crystal, symmetry, system, measured, theory, remark, surface energy [J/m2]
LiF (110), -, film thickness 7.2 Å, LiF (Fm-3m): surface energy 0.34 J/m² (experimental), GGA-PBE, -, 0.76
InGa2Al2Sb5, R3m, "(11-20) surface, 4.4 Å film", -, PET-OMAD-S (machine-learned potential), -, 0.46
CdAl2SnSb4 (010), Cm, film thickness 11.2 Å, -, GGA-PBEsol, -, 0.51
Al2O3, Pbcn, "(100) surface, 7.1 Å film", Al2O3 (phase not stated): mean surface energy 0.905 J/m² (face), rigid-ion Morse (force field), -, 2.58
TiNiSi, F-43m, "(110) surface, 3.9 Å film", -, GGA-PBE, doubtful: it includes the strain energy of another functional's geometry, 2.22
Pt3Au2Ag (010), Amm2, film thickness 8.3 Å, -, PET-OMAD-S (machine-learned potential), -, 1.64
TiMo2 (001), Fmmm, film thickness 19.7 Å, -, r²SCAN, doubtful: it includes the strain energy of another functional's geometry, 2.74
HfZrWN3 (010), Imm2, film thickness 6.7 Å, -, LDA, doubtful: it includes the strain energy of another functional's geometry, 2.06
Au (111), -, film thickness 7.2 Å, Au (Fm-3m): mean surface energy 1.35 J/m², EAM (force field), -, 1.17
YCoO3 (11-20), R-3c, film thickness 7.9 Å, -, MACE-MPA-0+D3(BJ) (machine-learned potential), -, 1.23
WZ AlAs (10-10), -, film thickness 13.9 Å, -, GGA-PBEsol, -, 0.71
α-PbF2 (010), -, film thickness 3.9 Å, -, r²SCAN, -, 0.25
Ni (110), -, film thickness 9.8 Å, Ni (Fm-3m): mean surface energy 2.28 J/m² (crystal-vapor), GGA-PBE, doubtful: it includes the strain energy of another functional's geometry, 2.26
ordered Ga0.5Al0.5N (11-20), R3m, film thickness 9.4 Å, -, PET-MAD-S 1.6 (machine-learned potential), -, 2.24
CdZn2Te3 (11-20), P3m1, film thickness 8.7 Å, -, LDA, -, 0.36
GdS (110), Fm-3m, film thickness 3.9 Å, -, GGA-PBEsol, not the ground state, 1.24
SnPb3C2Ge2 (11-20), P3m1, film thickness 10.3 Å, -, GGA-PBE, -, 0.44
AlCu (11-20), P-6m2, film thickness 6.9 Å, -, LDA, doubtful: it includes the strain energy of another functional's geometry, 1.30
CdSb (001), Pbca, film thickness 12.7 Å, -, PET-MAD-S 1.6 (machine-learned potential), -, 0.38
ordered Al0.5In0.5N (110), P4/mmm, film thickness 8.8 Å, -, revTPSS, doubtful: it includes the strain energy of another functional's geometry, 0.68
CdZnSeTe, R3m, "(11-20) surface, 4.4 Å film", -, GGA-PBE, -, 0.20
TaWN2 (11-20), P-6m2, film thickness 7.2 Å, -, GGA-PBEsol, -, 2.50
β-brass (CuZn), Pm-3m, "(110) surface, 6.2 Å film", -, MACE-MPA-0 (machine-learned potential), -, 1.01
TiTaSiGe (010), Cm, film thickness 5.3 Å, -, PET-MAD-S 1.6 (machine-learned potential), -, 1.77